Within r2SCAN ΔSCF on r2SCAN+rVV10 geometries, an O atom (in C3H7O; bonded to C, and to Si of the surface; accepting an H bond from O) of reacted iPrOH (split into C3H7O (on Si) and H (on O)) on dehydrated amorphous SiO<sub>2</sub> with strained, exposed Si sites and 1.4 free OH/nm² (at a coverage of 0.69/nm²) (remark: its lab check passed, but had no case like this; one small patch, and a learned potential made the glass; the surface is metastable, as it has a lower form; other products may be lower) is found to have an O 1s core ionization energy (relative to the vacuum level of the surface with no adsorbate, calibrated using one experimental peak) of 538.21 eV, an oxygen 1s core-electron binding energy shift (ΔCEBE) from the same level in the substrate of 0.04 eV, an O 1s core-level shift excluding final-state screening, relative to the same line of the substrate of 0.21 eV and an O 1s core-level shift from the substrate line (final-state part only) of -0.17 eV.

A surface O atom (bonded to H and 2 Hf, and to Hf of the adsorbate; donating an H bond to O; 0.9 Å below the adsorbate-free surface's top heavy atom) beside the adsorbed product of the step N-H* + HfCl4 → N-HfCl3* + HCl on aminated monoclinic HfO2(001), with 3.8 bridging NH2 and 3.8 bridging OH per nm² (coverage 0.95 per nm²) was studied in HSE06 ΔSCF on r2SCAN+rVV10 geometries (remark: its lab check passed, but had no case like this; the surface is metastable, as it has a lower form; the product may have lower forms), where its O 1s core ionization energy (relative to the vacuum level of the surface with no adsorbate, calibrated using one experimental peak) equals 536.43 eV and its oxygen 1s core-electron binding energy shift (ΔCEBE) from the same level in the substrate equals 1.74 eV.